Calculations on AuAg$_2$Zn in P4/mmm, no. 123 (fixed AuCu$_2$Zn cell) with r2SCAN+SOC yield a density of states within about 0.2 eV of the Fermi level of 0.250 states/eV per atom and a mean Fermi velocity of 10.68 10⁵ m/s.
With GGA-PBEsol, we obtain for MgRuGa in I4mm, no. 107 an elastic constant C13 of 61.56 GPa, an elastic constant C33 of 99.26 GPa, an elastic constant C44 of 76.55 GPa, a Poisson's ratio (Hill average) of 0.232, a longitudinal speed of sound in a polycrystal of 4.995 km/s and a transverse speed of sound in a polycrystal of 2.950 km/s.
With HISS, we obtain for KIrTe$_2$ in P-3m1, no. 164 a volume of 28 Å³/atom.
With GGA-PBEsol, we obtain for NaGaAsH in P3m1 a lowest optical phonon at the zone centre (negative if imaginary) of 107.0 cm⁻¹.
With MACE-MPA-0 (machine-learned potential), we obtain for Ta$_5$Cr in P4/mmm, no. 123 a volume of 17 Å³/atom.
Calculations on SrZn$_2$N$_2$ in P-3m1, no. 164 with r²SCAN yield a lattice constant a of 3.534 Å, a lattice constant c of 6.235 Å, a density of 6.066 g/cm³ and a mean distance to the nearest neighbour of 2.233 Å.
With r²SCAN, we obtain for Cd$_2$BeSeTe$_2$ in Imm2, no. 44 a lowest optical phonon at the zone centre (negative if imaginary) of 33.62 cm⁻¹, a mean lattice thermal conductivity at 300 K of 3.195 W/(m K) and a mean lattice thermal conductivity at 300 K with a single isotope of each element of 3.243 W/(m K).
Calculations on Ba$_4$Y$_3$LuO$_{10}$ in Cm, no. 8 (-3% (010) biaxial strain) with r²SCAN yield a static dielectric constant of 16.
With WC, we obtain for orthorhombic ordered Ga0.25Al0.25In0.5P0.25As0.75 in Pmm2 a calculated band gap of 0.3 eV.
Calculations on Li$_2$TlGaTe$_4$ in I-4, no. 82 with DD-PBE0 yield a calculated band gap of 1.7 eV.
Calculations on VW in Pm-3m, no. 221 (superlattice period 1 + 1) with r²SCAN yield a volume of 14 Å³/atom.
Calculations on AgBiSe in Pnma, no. 62 with r²SCAN yield a volume of 31 Å³/atom.
Calculations on MgZrN$_2$ in R-3m, no. 166 (at 5 GPa) with vdW-DF-C09 yield a calculated smallest direct gap of 2.012 eV.
With MACE-MPA-0 (machine-learned potential), we obtain for LuAuO$_2$ in R-3m, no. 166 a shear modulus (Hill average) of 41.08 GPa, a Young's modulus (Hill average) of 111.5 GPa, an elastic constant C11 of 198.3 GPa, an elastic constant C12 of 75.90 GPa, an elastic constant C13 of 95.46 GPa and an elastic constant C33 of 260.1 GPa.
Calculations on MgRuAs in P4/nmm with HSE yield a density of states within about 0.2 eV of the Fermi level of 0.466 states/eV per atom.
Calculations on HfZr$_2$ in P6/mmm, no. 191 with HSE yield a lowest optical phonon at the zone centre (negative if imaginary) of 101.8 cm⁻¹.